Calculated properties

Ag substituted at the Ru position in non-crystalline Ru50Zr50, mean over sites
functional: PBEsol on r2SCAN geometries
remark: not checked against measurements; a learned potential made the glass
substitution energy with bulk Ag and bulk Ru as reference states: 0.50 eV

one carbon atom introduced into the amorphous TaN structure, mean over cells, no tunneling
functional: PBEsol + harmonic transition-state theory on rescaled r2SCAN geometries and vibrations
remark: not checked against measurements; a most stable site has a host atom moved to another place, and a lower one may have been missed; an unconverged hop may be higher; leaves out a cell with no converged saddle; for H in metallic glasses such barriers are mostly above the measured ones; a learned potential made the glass; may be off by several orders of magnitude
log10 diff. coeff. (m²/s) at 25 °C: -75.0
log10 diff. coeff. (m²/s) at 100 °C: -61.2
log10 diff. coeff. (m²/s) at 400 °C: -36.8

Ni3Si (Pm-3m, #221), interstitial Pd (Pd_{i}) diffusion
functional: DFT (r2SCAN)
remark: not checked against measurements
3D migration barrier: 1.47 eV
dissolution energy of Pd at the rate-limiting saddle point (reference: bulk palladium): 5.41 eV

gaseous GaH2(NMe3), name: dihydrido(trimethylamine)gallium
functional: binary-encounter-Bethe (BEB) theory on G0W0 levels//ωB97X-D3(BJ)
remark: not checked against measurements
total electron ionization cross section at 50 eV: 15.0 Å²
total electron ionization cross section at 70 eV: 15.7 Å²
total electron ionization cross section at 100 eV: 15.2 Å²
total electron ionization cross section at 200 eV: 12.1 Å²
total electron ionization cross section at 500 eV: 7.32 Å²
total electron ionization cross section at 1000 eV: 4.54 Å²

a single Ti adatom on Co(0001) under 3% of biaxial tension
functional: r2SCAN+rVV10
remark: not checked against measurements
hopping diffusion barrier E_hop along the lowest-barrier direction: 0.151 eV

N adatom on SH/H-terminated Ge(100)-(2×1) (one of each per dimer, all SH on the same side of the row), coverage 0.78 per nm², reacted: NH2 (with H2 from the surface, on Ge)
functional: rev-vdW-DF2//r2SCAN+rVV10
remark: not checked against measurements; other products may be lower
energy of reactive adsorption from the gas phase, negative for exothermic adsorption: -4.95 eV

excess Tl atom in non-crystalline Al2O3, charge +1, mean over cells
functional: DD-PBE0 on r2SCAN geometries
remark: not checked against measurements; a learned potential made the glass; a lower path may be missing; the glass settles at the lowest site, which raises the barrier
migration barrier over 10 Å from the lowest-energy site: 4.58 eV

rutile GeO2, substitutional Co on the Ge site, charge -2, spin 3/2, about D2h symmetry, nucleus: Ge with 6 O at 1.81 to 1.93 Å, 3.43 Å from the atom with the most spin, mean of 4 alike
functional: r2SCAN on HSE06 geometries
remark: the isotropic part lacks core polarization
isotropic ⁷³Ge hyperfine constant: -1.57 MHz
anisotropic ⁷³Ge hyperfine coupling constant b (A∥ = a + 2b): -0.07 MHz

amorphous Ga-Zn oxide (Ga:Zn = 1:1), O atom (bonded to 3 Ga; 3.82 Å from the defect) at interstitial H (charge +1; as a hydroxyl; nearest metals Zn at 2.2 Å, Ga at 2.3 Å, Zn at 2.4 Å, Zn at 2.6 Å and Ga at 2.6 Å)
functional: DFT (r2SCAN)
remark: not checked against measurements; a learned potential made the glass; without the cell's charged background, about 0.2 eV higher per unit of positive charge; with the core hole its sign may differ
initial-state contribution to the O 1s binding energy shift from the average over O atoms in the defect-free film: 0.81 eV
O 1s binding energy shift without final-state effects, relative to the same atom in the absence of the defect: 0.01 eV

extra tungsten atom in fluorosilicate glass (SiOF) with F content of 7%, charge +1, Fermi level at mid-gap, mean over cells' lowest sites
functional: PBEsol on r2SCAN geometries
remark: not checked against measurements; the glass is a bond-switching model
E_sol (ref. bulk W): 6.62 eV
E_sol (ref. free W atom): -2.53 eV

AuAl2 (Fm-3m, #225), substitutional Ga on the Al site, rich limits set by the pure elements or spontaneous vacancies, ignoring other compounds
functional: optB86b-vdW on r2SCAN geometries
remark: not checked against measurements
solution energy of Ga under Au-rich conditions, relative to bulk Ga: -0.27 eV
solution energy of Ga under Al-rich conditions, relative to bulk Ga: 0.39 eV

zinc-blende InP, substitutional Se on the P site, in its lowest form at each charge
functional: DD-r2SCAN
triply degenerate eigenvalue of the elastic dipole tensor (q = +1, E_F = E_v, > 0 for dilatation of the crystal): 3.8 eV